Q: What does PBEsol give for the band of the symmetric C-H stretch of CH2 bonded to two C (one mode per cell) at the reacting site after the step N-H* + Si(nPr)(OMe)3 → N-Si(nPr)(OMe)2* + MeOH on β-Si3N4(0001) with 6.0 NH2 and 6.0 NH per nm² (1.5 nm² cell) (remark: not checked against measurements; the product may have lower forms; rough, from few k-points)?
A: The IR band intensity per simulation cell (sum over both field directions parallel to the surface) is 25 km/mol.

Task: estimate the PBEsol result for the band of the symmetric C-H stretch of CH3 bonded to In (2 modes per cell) at the reacting site after the step Hf-O-H* + InMe3 → Hf-O-InMe2* + CH4 (earlier: HfCl4 binds at O-H and loses Cl as HCl, then H2O replaces the grafted group's Cl with OH, releasing HCl (three times)) on α-cristobalite SiO2(101) with 4.9 single silanols per nm² (1.6 nm² cell) (remark: not checked against measurements; noisy force constants; the product may have lower forms; rough, from few k-points).
Answer: IR band intensity per simulation cell (sum over both field directions parallel to the surface) 9.8 km/mol

Q: What does rev-vdW-DF2 give for the band of the Si-Cl stretch of Cl bonded to Si (mixed with the motion of the slab's own bonds; one mode per cell) at the reacting site after the step BCl3(g) → BCl2* + Cl* (at two bonded surface atoms (bare Si and bare Si)) on otherwise H-covered Si(110) (1.3 nm² cell) (remark: not checked against measurements; the product may have lower forms)?
A: The out-of-plane IR intensity per cell is 6.3 km/mol.

Task: estimate the rev-vdW-DF2 result for the band of the Al-O stretch of OH bonded to two Al and Hf (mixed with the C-C stretch of CH3 bonded to C; one mode per cell) at the reacting site after the step O-H* + Hf(MeCp)2Me(OMe) → O-Hf(MeCp)2(OMe)* + CH4 on hydroxylated α-Al2O3(0001), with 15.3 bridging OH per nm² (1.4 nm² cell) (remark: not checked against measurements; the product may have lower forms).
Answer: out-of-plane IR intensity per cell 2.6 km/mol

Task: estimate the r2SCAN+rVV10 result for the band of the antisymmetric Hf-O stretch of OH bonded to two Hf (mixed with the bend of OH bonded to two Hf; symmetric Hf-O stretch of OH bonded to two Hf; 2 modes per cell) at the reacting site after the step O-H* + O-HfCl3* → (O)2HfCl2* + HCl (earlier: HfCl4 binds at O-H and loses Cl as HCl) on a-HfO2 with 6.7 surface OH sites per nm² (cell area 1.2 nm²) (remark: not checked against measurements; one small patch, and a learned potential made the glass; the product may have lower forms; less sure, as it couples to atoms that were held).
Answer: out-of-plane IR intensity per cell 9.2 km/mol

Q: What does rev-vdW-DF2 give for the band of the C-H stretch of CH bonded to two C and Co (the higher in wavenumber of 2 such; 3 modes per cell) at the reacting site after the step CoCp(CO)2 → Co(C5H5)(CO)* + CO* on Mo(110) with no preadsorbed species (cell area 1.1 nm²) (remark: not checked against measurements; the product may have lower forms)?
A: The out-of-plane IR intensity per cell is 0.8 km/mol.